{"compound": "ScF3(100), fivefold site", "system": "reaction Sc(CH3CN)* + 3 F* → Sc vacancy + ScF3(CH3CN)(g) at a top Sc atom (originally bonded to 5 F), 1.62 nm² cell", "method": "HSE06-D3(BJ)//r2SCAN+rVV10", "remark": "not checked against measurements; includes a rearrangement of the surface; the vacancy's form may be peculiar to r2SCAN+rVV10", "energy to desorb the etch product [eV]": 6.07}
{"compound": "6-fold site of α-AlF3(01-12)", "system": "reaction Al(NH2)3* → Al vacancy + Al(NH2)3(g) at a top Al atom (originally bonded to 6 F), 1.92 nm² cell", "method": "ωB97M-V//r2SCAN+rVV10", "remark": "not checked against measurements", "energy to desorb the etch product [eV]": 6.70}
{"compound": "fluorinated α-Al2O3(0001), θ(F) = 10.2 nm⁻²", "system": "reaction Al(en)* + 3 F* → Al vacancy + AlF3(en)(g) (en = ethylenediamine) at a top Al atom (originally bonded to 3 F and 3 O), in a rebuilt form of the surface, 1.37 nm² cell", "method": "RPBE//r2SCAN+rVV10", "remark": "not checked against measurements; a state may be metastable; the surface has many rebuilt forms, and lower ones may exist", "energy to desorb the etch product [eV]": 3.20}
{"compound": "(100) HfF4 with one additional HfF4 unit", "system": "reaction Hf(HCOO)2* + 2 F* → HfF2(HCOO)2(g) at the added Hf atom (originally bonded to 6 F), 1.52 nm² cell", "method": "HSE06-D3(BJ)//r2SCAN+rVV10", "remark": "not checked against measurements", "energy to desorb the etch product [eV]": 3.04}